At the PET-OMat-S (machine-learned potential) level, Ti2WAl9 [P4/mmm] (-0.8% uniaxial strain along [001]) shows a volume per atom of 15.6 Å^3/atom.
According to WC, the Ta-V-Ru compound TaVRu2 [P4/mmm] ((001)-plane biaxial strain: -1.5%) has a density of states N(E) averaged over approximately E_F ± 0.2 eV of 0.867 states/eV per atom and a Fermi-surface average of v_F of 3.870 10⁵ m/s.